CaPdAs2 (P21/m, monoclinic); HISS; density of states within about 0.4 eV of the Fermi energy: 0.275 states/eV per atom
YFe4Si2 (P42/mnm, tetragonal); DFT-HSE06; density of states within about 0.4 eV of the Fermi energy: 0.383 states/eV per atom; spin polarization near EF: -16.09 %; largest single-site spin moment (m_max): 2.795 μB
Ti5Se4 (I4/m, tetragonal), lithium replacing titanium (12-fold site), 10% Li-doped; DFT-r2SCAN; density of states within about 0.4 eV of the Fermi energy: 0.681 states/eV per atom
Mo3Ni2N (P4132), O substituting for N, 1 in 4; r2SCAN+rVV10 (remark: doubtful: the average over energy may be far from the value at the Fermi level itself, and can even change the other way); density of states within about 0.4 eV of the Fermi energy: 0.568 states/eV per atom